Simulation summary

At the DLPNO-CCSD(T)/CBS//B3LYP-D4 plus ωB97M-V/SMD solvation level, the aqueous cleavage of the Si-O bond of SiF3-OSiH3 (a cluster model of SiO2) by H2O2 (keeping its O-O bond) (3 further explicit waters, etchant at 1 mol/L, associative path) (remark: this method missed its lab check) shows a largest free energy barrier at 25 °C measured from the reactants or any preceding minimum of 74.8 kJ mol⁻¹ and a log10 k (Eyring, per bond, k in s⁻¹, 25 °C, 1 M etchant) of -0.3.
At the ωB97M-V/SMD//B3LYP-D4 level, the aqueous oxidation of the Si-H bond of Si-H on the dimer of a nine-atom cage cut from Si(100) and capped with H (a cluster model of silicon) by peracetic acid with HF (3 further explicit waters, etchant at 1 mol/L, its parts already together, an alternative to the lowest path found, multistep oxidation) (remark: this method missed its lab check) shows a largest free energy barrier at 25 °C measured from the reactants or any preceding minimum of 134.5 kJ mol⁻¹.
At the LC-ωPBE-D3(BJ)/SMD//B3LYP-D4 level, the aqueous reaction of the F⁻ ion with B(OH)2-OSi(OH)3 (a cluster representing borosilicate glass) that breaks the B-O bond (no further explicit waters, etchant at 1 mol/L, associative path) (remark: this method missed its lab check; with so few waters the barrier may be far off) shows a largest free energy barrier at 25 °C measured from the reactants or any preceding minimum of 90.6 kJ mol⁻¹ and a log10 k (Eyring, per bond, k in s⁻¹, 25 °C, 1 M etchant) of -3.1.
According to ωB97M-V/C-PCM//B3LYP-D4, aqueous HF + H3O⁺ attack breaking the Si-O bond of Si(CH2CH2CF3)(OH)2-OSiH3 (cluster model of a low-k dielectric film or a silane monolayer) (3 further explicit waters, etchant at 1 mol/L, its parts already together, an alternative to the lowest path found, associative path) (remark: this method missed its lab check) has a largest free energy barrier at 25 °C measured from the reactants or any preceding minimum of 89.0 kJ mol⁻¹.
According to LC-ωPBE-D3(BJ)/SMD//B3LYP-D4, the aqueous cleavage of the Si-O bond of Si(OSiH3)2(OH)-OH (a cluster model of SiO2) by water (helped by H3PO4) (3 further explicit waters, etchant at 1 mol/L, associative path) (remark: this method missed its lab check) has a largest free energy barrier at 25 °C measured from the reactants or any preceding minimum of 74.8 kJ mol⁻¹ and a log10 k (Eyring, per bond, k in s⁻¹, 25 °C, 1 M etchant) of -0.3.
According to r2SCAN-D4/SMD//B3LYP-D4, the aqueous cleavage of the Ge-Si bond of Ge(OH)2-Si on an edge of a ten-atom cage cut from silicon and capped with H, as on a (100) face, with Si elsewhere (a cluster model of SiGe) by HF (3 further explicit waters, etchant at 1 mol/L, associative path) (remark: this method missed its lab check; ωB97M-V's barriers for Ge and SiGe are far above those from measured etch rates) has a largest free energy barrier at 25 °C measured from the reactants or any preceding minimum of 120.8 kJ mol⁻¹ and a log10 k (Eyring, per bond, k in s⁻¹, 25 °C, 1 M etchant) of -8.4.